Simulation summary

orthorhombic Pd3Nb2Se8 (Pbam) (at a pressure of 3 GPa) was studied in PBEsol, where its lattice constant a equals 10.21 Å, its lattice constant b equals 14.78 Å, its lattice constant c equals 3.499 Å, its density equals 7.146 g/cm³, its mean distance to the nearest neighbour equals 2.458 Å and its shortest distance from Pd to its first shell of neighbours equals 2.395 Å.